Simulation summary

r2SCAN meta-GGA predicts that P migration by the interstitial mechanism in zinc-blende SiGe [F-43m] (an ordered alloy, path: the lowest for long-range travel, charge -1) (remark: a rival form or path lies close; it may have changed its form; not checked against measurements) has a diffusion barrier with -2% equibiaxial strain applied in the (001) plane (most favourable orientation) of 0.432 eV.

r2SCAN meta-GGA gives Mg migration by the interstitial mechanism in bixbyite In2O3 [Ia-3] (path: the lowest for long-range travel, charge +2) (remark: a rival form or path lies close; it may have changed its form; not checked against measurements) a diffusion barrier with -2% equibiaxial strain applied in the (001) plane (most favourable orientation) of 1.123 eV and a diffusion barrier with +2% equibiaxial strain applied in the (001) plane (most favourable orientation) of 0.791 eV.

DFT (PBEsol) predicts that titanium-vacancy-assisted migration of titanium-site tantalum in TiN (path: the lowest for long-range travel) (remark: a rival form or path lies close; it may have changed its form; not checked against measurements) has a diffusion barrier with -2% equibiaxial strain applied in the (001) plane (most favourable orientation) of 5.025 eV.

r2SCAN meta-GGA gives diffusion of interstitial tantalum in Si (path: the lowest for long-range travel, charge 0) (remark: a change of spin could lower the barrier; it may have changed its form; this method missed its lab check) a diffusion barrier with -2% equibiaxial strain applied in the (001) plane (most favourable orientation) of 2.682 eV.

r2SCAN meta-GGA gives Cl migration by the interstitial mechanism in C [Fd-3m] (path: the lowest for long-range travel, charge +1) (remark: it may have changed its form; this method missed its lab check) a diffusion barrier with -2% equibiaxial strain applied in the (001) plane (most favourable orientation) of 0.147 eV.

r2SCAN meta-GGA gives boron-vacancy-assisted migration of boron-site indium in cubic BN (path: the lowest for long-range travel, charge -3) (remark: a rival form or path lies close; it may have changed its form; not checked against measurements) a diffusion barrier with -2% equibiaxial strain applied in the (001) plane (most favourable orientation) of 3.447 eV.